First-principles data

When NaSr7Ti8N16 (P4mm) is calculated with r²SCAN, the mass density is 4.47 g/cm^3, the energy above the convex hull of competing phases is 42 meV atom⁻¹, the cohesion energy is 5.50 eV atom⁻¹ and the DOS(EF) is 0.29 per eV per atom.

We ran r2SCAN+rVV10 on the (110) surface of LaRu2B2 (Fddd) and found that its E_vac − EF is 4.26 eV.

We ran r²SCAN on Zr14N19 (C2/m) and found that its formation enthalpy is -1.74 eV atom⁻¹.

We ran r²SCAN on PdPt2Au2 (Pmmn) (remark: the magnetic order is undecided) and found that its largest atomic magnetic moment is 0.14 Bohr magnetons, its magnetisation μ0M is 0.04 T, its Fermi-level spin polarization magnitude is 1 % and its energy advantage of parallel spin alignment over the best alternative arrangement is 0.0 meV per magnetic atom.

When kagome CoSn is calculated with r²SCAN, the largest atomic magnetic moment is 1.11 Bohr magnetons, the magnetisation μ0M is 0.00 T, the Fermi-level spin polarization magnitude is 0.00 % and the energy advantage of parallel spin alignment over the best alternative arrangement is -27 meV per magnetic atom.

When ScHf4Ir2Cu3Sn2Ge3 (C2) is calculated with HSE06, the calculated direct gap Eg^dir is 0.71 eV and the calculated fundamental gap including spin–orbit effects is 0.29 eV.

When Ca9As2Se6 (P-31m) is calculated with r²SCAN, the formation enthalpy is -1.99 eV atom⁻¹.

We ran r²SCAN on the (20-1) surface of Sc3Zr4N8 (C2/m) and found that its surface energy γ is 1.32 J/m^2.

When TaNb38O40 (P1) is calculated with r²SCAN, the net magnetic moment μ is 0.00 μB/atom.

When chalcopyrite Ga2SbAs is calculated with r2SCAN+rVV10, the mass density is 5.51 g/cm^3, the energy above the convex hull of competing phases is 17 meV atom⁻¹ and the cohesion energy is 3.29 eV atom⁻¹.

We ran RPBE on the (100) surface of Mn2FeOs2Ir (Pmma) (remark: on (100), next to Fe, Ir, Mn and Os) and found that its dissociative chemisorption energy of N2 with fragments on neighbouring sites at the RPBE level is -1.20 eV.

We ran r2SCAN+U on the (101) BaSr2TiO5 surface (P4/ncc) and found that its IP is 4.55 eV.

When B2AsP (Pca2_1) is calculated with HSE06, the calculated direct gap Eg^dir is 1.97 eV.

We ran r²SCAN on LiAlP2Se6 (P-31c) and found that its modulus of rigidity (G) is 14 GPa and its Young's modulus of elasticity is 33 GPa.

We ran r2SCAN+rVV10 on MnBrCl (Pmmn) and found that its largest atomic magnetic moment is 4.23 Bohr magnetons, its magnetisation μ0M is 0.00 T and its energy advantage of parallel spin alignment over the best alternative arrangement is -75 meV per magnetic atom.

We ran r²SCAN on the (001) TaNbC2 surface (P4/nmm) (remark: on (001), O next to Ta, H to C) and found that its r²SCAN co-adsorption energy of adjacent H2O fragments is -0.50 eV.

When the (01-12) Mg3NiTi4N8 surface (R-3m) (slab: large) is calculated with r²SCAN, the hydrogen adsorption energy calculated with the r²SCAN functional is -0.39 eV, the r2SCAN Ead(OH) is 0.25 eV and the ΔE(H*) − ΔE(OH*) computed with r2SCAN is -0.65 eV.

We ran r²SCAN on PtCuAl4 (P4/mmm) and found that its bulk modulus is 121 GPa.

When Cs12Cd6Te11 (Cm) is calculated with r2SCAN+rVV10, the cell volume per atom is 45.0 Å³ per atom.

When SrNiCu (P-3m1) is calculated with r2SCAN+rVV10, the formation enthalpy is 0.13 eV atom⁻¹.

When RbPb2I4Br (I4/mcm) is calculated with HSE06, the calculated energy gap is 3.08 eV.

When the (0001) NiPd surface (R-3m) is calculated with r²SCAN, the E_vac − EF is 4.78 eV.

When the (2-1-16) PbF3 surface (R-3) is calculated with r2SCAN+rVV10, the ionization energy (IE) calculated with a semilocal XC functional is 8.21 eV and the electron affinity (semilocal DFT) is 5.25 eV.

We ran HSE06 on BaSi4O9 (P321) and found that its calculated energy gap is 6.46 eV.